First-principles data

| Crystal | Case | Theory | Remark | Restoring force F acting on the recoiling Cl atom at 10.39 fs [eV/Å] | Restoring force F acting on the recoiling Cl atom at 23.03 fs [eV/Å] | Restoring force F acting on the recoiling Cl atom at 38.27 fs [eV/Å] | Restoring force F acting on the recoiling Cl atom at 55.11 fs [eV/Å] | Restoring force F acting on the recoiling Cl atom at 71.95 fs [eV/Å] |
|---|---|---|---|---|---|---|---|---|
| initially bare cubic TaN(100), then modified (N replaced by 3 Cl: 1.3 per nm²) | recoil ejection of Cl from the surface, T = 0 K, cell area A = 0.77 nm², E_recoil = 4.697 eV, outward and ⊥ surface, outermost Cl bound to 1 surface Ta, single trajectory | r²SCAN molecular dynamics | the fragment may still share charge with the slab where its flight was stopped | 2.30 | 1.96 | 1.26 | 0.70 | 0.43 |